DFT results

monoclinic ordered Si0.5Ge0.25Sn0.25 (P2/m, No. 10), (100) surface, 20.0 Å thick hydrogen-passivated film by HISS+SOC → ionization potential 4.53 eV
Pd6SnSb2 (P-62m), (10-10) surface, 19.3 Å film by hybrid DFT (HSE06) → vacuum work function 4.66 eV
rhombohedral Mn3O7Zn (R-3, No. 148) by r2SCAN+rVV10 (remark: not the ground state) → highest spin moment of any atom 2.636 μ_B
InMgZn, (11-20) thin film, thickness ≈ 9 Å, Tl substituted for the outermost In by HSE12+SOC → DOS near E_F (about ±0.2 eV) 0.289 states/eV per atom
rhombohedral SiTi5 (R32, No. 155) by DFT (PBEsol) → volume per atom 15.7 Å³/atom
AgIn5 (Cmmm), (010) surface, 19.6 Å film by r2SCAN+D3(BJ) → surface energy γ 0.50 J m⁻²
Sn12GaGe17C6 (Cm) by DFT (r2SCAN) → DOS near E_F (about ±0.4 eV) 0.089 states/eV per atom
tetragonal NbRu5Ta2Ti2 (P4/mmm, No. 123), Ag_Ru (13-fold site), substituted fraction x = 1/20 by DFT (r2SCAN) (remark: doubtful: the result may have an error that comes from the set-up or the analysis) → mean distance between the dopant and its 13 nearest neighbours 2.963 Å
rhombohedral Al4NiPt2 (R-3m, No. 166), (10-10) surface, 4.8 Å thick layer by hybrid DFT (HSE06) (remark: doubtful: it includes the strain energy of another functional's geometry) → surface energy γ 1.71 J m⁻²
monoclinic MgSn5Te6 (C2/m, No. 12) by DFT (PBEsol) → volume per atom 30.3 Å³/atom
VMnIr2 (P4/mmm) by DFT (r2SCAN) (remark: doubtful) → DOS near E_F (about ±0.4 eV) 0.814 states/eV per atom, spin polarization P close to the Fermi level -36.65 %, highest spin moment of any atom 3.215 μ_B
tetragonal Nb5O8Sr (P4/m, No. 83), neutral V_O (site 2 of 2), 28-atom simulation cell by DFT (r2SCAN) → DOS near E_F (about ±0.4 eV) 0.198 states/eV per atom
cubic STeW (F-43m, No. 216), As_S, substituted fraction x = 1/16 by DFT (r2SCAN) (remark: doubtful: the cells may differ in a second way, such as a distortion that only some of them made, so their differences needn't come from the stated change) → substitution energy E_sub 1.19 eV
monoclinic Pt3Ti2Zn (C2/m, No. 12), (100) surface, 4.1 Å thick layer by WC → magnetic moment 0.02 μB per atom
orthorhombic B2Ru, Ge_Ru, substituted fraction x = 1/8 by hybrid DFT (HSE06) → DOS near E_F (about ±0.4 eV) 0.189 states/eV per atom
orthorhombic Mo2NbPt8V (Fmmm, No. 69) by DFT (PBEsol) (remark: doubtful: two programs disagree under PBEsol) → n(589 nm) 4.988, absorption index k at 589 nm 4.159
trigonal F6GaInSn (P3, No. 143), Pb_In, Pb doping level: 25% by rVV10 (remark: doubtful) → c 4.856 Å
monoclinic S4SnTe (P2/m, No. 10), freestanding sheet, 1 ML by optPBE-vdW → ionization potential 6.09 eV
orthorhombic BeCsF3 (P212121, No. 19) by DFT (PBEsol) → lattice parameter a 4.778 Å, unit cell dimension b 5.987 Å, c 12.93 Å, mass density 3.572 g/cm3, average distance from each atom to its closest neighbor 1.816 Å, shortest interatomic distance d_min 1.520 Å
monoclinic HgSeTe4Zn4 (Cm, No. 8) by PET-MAD-S 1.6 (machine-learned potential) → E_f -0.55 eV per atom
rhombohedral BaGa2O7Sb2 (R32, No. 155) by hybrid DFT (HSE06) → volume per atom 18.2 Å³/atom
hexagonal CFFrO3Pb (P-6m2, No. 187), (11-20) surface, 8.1 Å thick layer by N12-SX → ionization potential 6.32 eV
tetragonal ordered Si1.5Ge0.5C (P-4m2, No. 115) by HSEsol → DOS near E_F (about ±0.4 eV) 0.128 states/eV per atom
monoclinic CoTa5 (C2/m, No. 12) by DFT (PBEsol) → volume per atom 16.4 Å³/atom